crystal  case  method  remark  result
AlSb  tin dopant on an aluminum site (Sn_Al)  DD-RSH-CAM  -  nearest-neighbour Sn–Sb distance, charge state 0 2.84 Å; Δr(Sn) from the lattice site, q = 0 0.06 Å; nearest-neighbour Sn–Sb distance, charge state -1 2.83 Å; Δr(Sn) from the lattice site, q = -1 1.67 Å
gas-phase dissociative electron attachment e⁻ + GeMe3(StBu) → GeMe3 + StBu⁻  -  r2SCAN-D4//ωB97X-D3(BJ)  not checked against measurements  thermochemical onset at 0 K 1.29 eV